1. molybdenum mononitride [Pnma], interstitial P (P_i) diffusion, ground state P on a N site with the N kicked out, highest saddle point for in-plane migration in (100), P coordinated by 1 N, host N displaced from lattice sites: r2SCAN meta-GGA lower P vibrational frequency ħω normal to the jump path in a rigid host lattice 65 meV, energy ħω of the higher of the two P modes transverse to the diffusion path (frozen lattice) 73 meV